First-principles data

SnPdCu<sub>2</sub> (space group No. 11), (010) surface plane, 6.6 Å thick layer by PBEsol => work function 4.74 eV
TiZrSi<sub>4</sub> (space group No. 22), (110) surface plane, 8.6 Å thick layer by PBEsol (remark: doubtful: it includes the strain energy of another functional's geometry) => γ<sub>surf</sub> 2.23 J/m²
Sn<sub>6</sub>S<sub>3</sub>SeTe<sub>2</sub> (space group No. 2), neutral interstitial S, supercell size: 24 atoms, reference: pure elements by LDA => ΔE<sub>f</sub> 1.61 eV
BiSeCl (space group Pnma), (010) surface, 8.3 Å film by PBE => γ<sub>surf</sub> 0.25 J/m²
Bh PtCo, (11-20) surface plane, 9.4 Å thick layer by MEAM (force field) => γ<sub>surf</sub> 2.31 J/m²
Na4HgP2 (space group R-3m), Ge substituting for P, 1 in 8 by PBEsol => ΔE<sub>sub</sub> 1.49 eV
LiNbO3, (10-11) film, about 9 Å thick by LDA => valence band maximum below the vacuum level 7.64 eV
Ta<sub>6</sub>CN<sub>2</sub> (space group No. 149), neutral vacant Ta site, 27 atoms/cell by PBE => DOS near E<sub>F</sub> (about ±0.4 eV) 0.373 states/eV per atom